{"formula": "α-As2Se3", "case": "bismuth-on-selenium substitution (Bi_Se) (site 2 of 3), 1 in 24", "xc": "r2SCAN+D3(BJ)", "lattice constant a [Å]": 4.347, "lattice constant b [Å]": 10.06, "lattice constant c [Å]": 12.87, "mean distance from the doped site to its 2 nearest neighbours [Å]": 2.750, "change in volume per atom [%]": 1.136}
{"formula": "Ti2Pd3Ag", "sg": "P4mm", "xc": "r²SCAN", "lattice constant a [Å]": 3.300, "lattice constant c [Å]": 8.625}
{"formula": "NbMoS3Se", "sg": "Cm", "xc": "r2SCAN+D3(BJ)", "lattice constant a [Å]": 12.39, "lattice constant b [Å]": 3.296, "lattice constant c [Å]": 11.39}
{"formula": "ordered PbSe0.5Te0.5", "sg": "P4/mmm", "xc": "r²SCAN", "lattice constant a [Å]": 4.514, "lattice constant c [Å]": 19.02}
{"formula": "M-YTaO4", "sg": "C2/c", "case": "sodium-on-yttrium substitution (Na_Y), 1 in 4", "xc": "r²SCAN", "lattice constant a [Å]": 6.999, "lattice constant b [Å]": 10.95, "lattice constant c [Å]": 5.063, "mean distance from the doped site to its 8 nearest neighbours [Å]": 2.488, "change in volume per atom [%]": 1.293}
{"formula": "chalcopyrite CuAlSe2", "sg": "I-42d", "experiment": "a = 5.617, c = 10.92 Å (chalcopyrite, 298 K)", "xc": "HSE06", "lattice constant a [Å]": 5.637, "lattice constant c [Å]": 11.04}
{"formula": "Hf2NbTe2", "sg": "I4/mmm", "xc": "r2SCAN+D3(BJ)", "lattice constant a [Å]": 3.636, "lattice constant c [Å]": 17.97}
{"formula": "MgY3Zn4", "sg": "R-3m", "xc": "r²SCAN", "lattice constant a [Å]": 4.915, "lattice constant c [Å]": 24.51}
{"formula": "CdZnSSe", "sg": "Pm", "xc": "r²SCAN", "lattice constant a [Å]": 7.028, "lattice constant b [Å]": 4.059, "lattice constant c [Å]": 13.45, "β of the conventional cell [°]": 90.00}
{"formula": "LaAu2ZnAl2", "sg": "P-3m1", "xc": "r²SCAN", "lattice constant a [Å]": 4.396, "lattice constant c [Å]": 7.222, "density [g/cm³]": 8.962, "mean distance to the nearest neighbour [Å]": 2.724, "shortest distance between two atoms [Å]": 2.545}
{"formula": "rhombohedral LaGaO3", "sg": "R-3c", "case": "molybdenum-on-gallium substitution (Mo_Ga), 1 in 8", "xc": "r²SCAN", "lattice constant a [Å]": 5.566, "lattice constant c [Å]": 13.39, "mean distance from the doped site to its 6 nearest neighbours [Å]": 2.078, "change in volume per atom [%]": 1.592}
{"formula": "Pt4SSe4Te3", "sg": "Pm", "xc": "r2SCAN+D3(BJ)", "lattice constant a [Å]": 6.630, "lattice constant b [Å]": 3.842, "lattice constant c [Å]": 10.33, "density [g/cm³]": 9.535, "mean distance to the nearest neighbour [Å]": 2.542, "β of the conventional cell [°]": 90.17}